First-principles data

With DFT-PBE, we obtain for MgLaYO4 (I4mm) (on the lattice of MgLaScO4) a calculated band gap Eg of 2.9 eV.

With Stillinger-Weber (force field), we obtain for Cd3HgZn2Se6 (P3m1) a bulk modulus B0 of 58 GPa.

With WC, we obtain for 2H-BaMnO3 (P63/mmc) (non-spin-polarized) (remark: doubtful: it includes the strain energy of another functional's geometry) an energy relative to the FM-initialized state of 565.3 meV per Mn atom.

With DFT-PBEsol, we obtain for Ca3VS4 (Pm-3m) an effective mass of electrons of 1.07 m_e.